DFT results

Calculations on the Zn-H pair (Zn on Cu's site and interstitial H) in Cu (space group Fm-3m) (108-site supercell, 3.10 Å apart, sharing 3 host neighbours, H beside 6 Cu) with RPBE on rescaled r²SCAN geometries (remark: not checked against measurements) yield a binding energy of the complex (positive if association is favoured) of 0.005 eV.

Calculations on the reaction Si3H8* → SiH3SiH2SiH2* + H* on Si-terminated NbSi2(10-12) precovered with 13.7 Si per nm² (1.53 nm² cell) with harmonic transition-state theory on RPBE//rev-vdW-DF2 (remark: the layer has a lower arrangement that the search missed) yield a 300 °C reverse rate constant per site at unit coverages, log10(k/s⁻¹) of -1.7 and a reactive sticking coefficient at 300 °C (log10) of -14.4.

With DFT-r2SCAN, we obtain for a Zn atom (bonded to 4 O at 1.90 to 2.26 Å) in amorphous multicomponent oxide with In, Ga and Zn cations in a mole ratio of 5:1:3 (defect-free, melt-quenched sample 5) (remark: such values missed their lab check; a learned potential made the glass) a ⁶⁷Zn C_Q of 37.4 MHz and a η_Q of 0.10.

With harmonic transition-state theory on optB88-vdW//rev-vdW-DF2, we obtain for the surface reaction N₂O_ads → N₂_ads + O_ads on Mo(110) with 10.7 × 10¹⁴ cm⁻² of preadsorbed O (surface cell area 1.12 nm²) (remark: the same calculation in rev-vdW-DF2 missed its lab check on clean surfaces' barriers; the layer rearranges into a higher form than its reference, and a lower one may exist; an adsorbed state may be short-lived; it may split as it lands; the layer has a lower arrangement that the search missed) a log10 k_fwd (s⁻¹) at 200 °C of 12.3, a log10 k_fwd (s⁻¹) at 300 °C of 12.5 and a log10 k_fwd (s⁻¹) at 400 °C of 12.6.

Calculations on the reaction Zr* + 4 F* + 2 Zn(C2H5)2(g) → Zr vacancy + ZrF2(C2H5)2(g) + 2 ZnF(C2H5)(g) at a top Zr atom (originally bonded to 6 F; already out on the surface, 6.4 Å from its lattice site) on fluorinated monoclinic ZrO2(-111), with 18.0 F per nm² (in a rebuilt form of the surface, 1.33 nm² cell) with HSE06-D3(BJ)//r²SCAN+rVV10 (remark: r2SCAN+rVV10 missed its lab check on which materials etch; the surface has many rebuilt forms, and lower ones may exist; the surface is metastable, as it has a lower form) yield an energy of the overall reaction per atom removed of 4.81 eV.

Calculations on the reaction Sn* + 4 F* + 3 C2H6(g) → Sn vacancy + SnF(C2H5)3(g) + 3 HF(g) at a top Sn atom (originally bonded to 6 F) on SnF4(001) (1.65 nm² cell) with r²SCAN+rVV10 (remark: this method missed its lab check on which materials etch) yield an energy of the overall reaction per atom removed of 6.80 eV.

Calculations on a surface Ga atom (bonded to 3 As, and to N of the adsorbate; 0.2 Å below the adsorbate-free surface's top heavy atom) beside intact adsorbed SiMe3(NHSiMe3) on GaAs(110) (clean surface) (adsorbed at a surface density of 0.74 × 10¹⁴ per cm²) with HSE06 ΔSCF on r²SCAN+rVV10 geometries (remark: its lab check passed, but had no case like this) yield a ΔE_B(Ga 2p3/2) relative to the substrate line of 0.21 eV.

With rev-vdW-DF2, we obtain for an ordered monolayer of the phosphonic acid C18H39O3P (R-PO(OH)2 → RPO3* + H2, R = octadecyl) on pristine (111) facet of Ni (3.85 molecules/nm², 1 per cell) (remark: not checked against measurements) an energy of reaction per attached molecule starting from the unfunctionalised substrate and the gas (negative if downhill) of -1.81 eV, a grafting energy per unit area from the vapour onto the ungrafted surface (negative = favourable) of -7.0 eV/nm² and a work function Φ of the uncoated substrate of 5.39 eV.